Simulation summary

Task: estimate the r2SCAN result for U₃O₈(OH)₂ (space group P-1, No. 2).
Answer: E_hull 0.0 meV atom⁻¹, cohesive energy (E_coh) 6.10 eV/atom, mass density 6.72 g/cm^3 and SOC-corrected formation energy -2.830 eV/atom

Task: estimate the r²SCAN+U result for MnCrAsO₆ (space group P4₂nm, No. 102) (600 K).
Answer: a-axis lattice thermal conductivity 15 W m-1 K-1, κph ∥ b 15 W m-1 K-1 and lattice thermal conductivity κl in the c direction 20 W m-1 K-1

Task: estimate the r2SCAN result for KPr(SeO₄)₂ (space group P2₁/c, No. 14) (300 K).
Answer: phonon thermal conductivity 1.1 W m-1 K-1, isotope-pure lattice thermal conductivity (LTC) 1.1 W m-1 K-1, polycrystalline lattice thermal conductivity (100 nm grain size) 0.95 W m-1 K-1, phonon thermal diffusivity 0.52 mm²/s, isochoric volumetric heat capacity 2.07 MJ/(m³ K) and anharmonic linewidth/frequency (heat-capacity-weighted, %) 3.4

Q: What does r2SCAN give for Y₃CuO₆ (space group P-1, No. 2)?
A: The largest ωLO among the polar modes is 674 1/cm.

Q: What does r²SCAN+U give for Bi₂CuFeO₆ (space group R3, No. 146) (remark: without LO-TO splitting)?
A: The highest-frequency Γ mode without LO–TO splitting is 598 1/cm.

Task: estimate the r²SCAN+SOC result for holes in SrCrO4 (space group I41/a).
Answer: (PF/τ)_max (300 K) 16 ×10¹⁰ W/(m K² s), (PF/τ)_max (600 K) 24 ×10¹⁰ W/(m K² s) and (PF/τ)_max (900 K) 26 ×10¹⁰ W/(m K² s)

Q: What does r2SCAN give for Nb₃Si (space group I-4, No. 82)?
A: The nearest-neighbour Nb–Si distance is 2.59 Å.

Task: estimate the r²SCAN and r²SCAN+rVV10 result for BaBi₂F₁₂ (space group P1, No. 1).
Answer: largest linear electro-optic coefficient 7.00 pm/V, largest product of the cubed refractive index and the Pockels coefficient 25.9 pm/V and largest n³r divided by the dielectric constant along the field 3.08 pm/V

Task: estimate the r²SCAN+rVV10 result for CdZn4Te5 (space group P3m1).
Answer: vib. free energy (50 K) 21 meV atom⁻¹, vib. free energy (100 K) 14 meV atom⁻¹, vib. free energy (200 K) -13 meV atom⁻¹, vib. free energy (298 K) -52 meV atom⁻¹, vib. free energy (600 K) -215 meV atom⁻¹ and vib. free energy (1000 K) -491 meV atom⁻¹

Task: estimate the HSE06+SOC result for electrons in LiMg₂RuH₇ (space group P6₃/mmc, No. 194).
Answer: Seebeck coefficient S at T = 900 K and doping concentration 1e+18 cm⁻³ -730 μV K⁻¹, Seebeck coefficient S at T = 900 K and doping concentration 1e+19 cm⁻³ -532 μV K⁻¹, Seebeck coefficient S at T = 900 K and doping concentration 1e+20 cm⁻³ -336 μV K⁻¹ and Seebeck coefficient S at T = 900 K and doping concentration 1e+21 cm⁻³ -157 μV K⁻¹

Q: What does HSE06+SOC give for 3R-MoSe2 (space group R3m)?
A: The undoped Seebeck coefficient at 900 K is -114 μV K⁻¹.

Task: estimate the r2SCAN result for VIrGe (space group F-43m, No. 216).
Answer: NLO coefficient d_powder 96.8 pm/V, largest second-harmonic generation d coefficient for all-parallel polarisations 132 pm/V, index of refraction (n) 5.038 and Miller's rule coefficient Δ 0.007 pm/V

Task: estimate the r²SCAN+U and HSE06 result for Ca₄Al₃CrSiBO₁₄ (space group P1, No. 1).
Answer: ion-clamped dielectric constant 2.96, phonon contribution to the static permittivity 7.09, index of refraction (n) 1.72, linear birefringence 0.016, electronic zero-frequency reflectivity R(0) 0.070 and electronic polarizability 27.4 Å³ per formula unit

Q: What does r²SCAN+U give for Bi₂ZnMnO₆ (space group R3, No. 146)?
A: The avg. on-site spring constant k of Bi is 168 N/m, the avg. on-site spring constant k of Zn is 143 N/m, the avg. on-site spring constant k of Mn is 420 N/m and the avg. on-site spring constant k of O is 162 N/m.

Task: estimate the r2SCAN result for Cu2ZnSiTe2S2 (space group Fmm2).
Answer: mean optical dielectric constant 8.79

Q: What does r2SCAN give for Pr₂Mn₂O₃Se₂ (space group I4/mmm, No. 139)?
A: The vib. free energy (50 K) is 40 meV atom⁻¹, the vib. free energy (100 K) is 36 meV atom⁻¹, the vib. free energy (200 K) is 19 meV atom⁻¹, the vib. free energy (298 K) is -9 meV atom⁻¹, the vib. free energy (600 K) is -134 meV atom⁻¹ and the vib. free energy (1000 K) is -358 meV atom⁻¹.